{"compound": "cubic niobium(III) nitride", "method": "PBEsol", "energy of formation [eV per atom]": -1.21, "observed": "NbN (phase not stated): formation enthalpy = -59 kcal/mol (298 K)"}
{"compound": "monoclinic MoTi7N8", "space_group": "P2/m, No. 10", "method": "revPBE", "remark": "doubtful: it includes the strain energy of another functional's geometry", "energy of formation [eV per atom]": -1.38}
{"compound": "Ta6AlSiC4", "space_group": "P-6m2", "method": "PW91", "remark": "doubtful: it includes the strain energy of another functional's geometry", "energy of formation [eV per atom]": -0.60}
{"compound": "monoclinic hafnium(IV) oxide", "method": "revPBE", "remark": "doubtful: it includes the strain energy of another functional's geometry", "energy of formation [eV per atom]": -3.37, "observed": "formation enthalpy = -1113 kJ/mol, or -3.845 eV/atom (monoclinic, 298 K)"}